We ran r2SCAN+rVV10 on hexagonal MoS2(0001) grown on rhombohedral ZnSnF6(01-12) and found that its interface separation energy is 0.186 J/m^2, its smallest cross-interface atomic separation is 2.98 Å and its interfacial dipole shift is -0.172 eV.
When orthorhombic YAlO3(110) grown on rhombohedral CdCl2(0001) is calculated with r2SCAN+rVV10, the interface separation energy is 0.287 J/m^2, the smallest cross-interface atomic separation is 2.88 Å and the interfacial dipole shift is 0.328 eV.
When B1 LiF(100) grown on chalcopyrite CuBS2(110) is calculated with r2SCAN+rVV10, the interface separation energy is 0.219 J/m^2, the smallest cross-interface atomic separation is 2.69 Å and the interfacial dipole shift is 0.112 eV.
When scheelite-type CaWO4(001) grown on monoclinic BiVO4(010) is calculated with r2SCAN+rVV10, the interface separation energy is 1.35 J/m^2, the smallest cross-interface atomic separation is 2.46 Å and the interfacial dipole shift is -0.455 eV.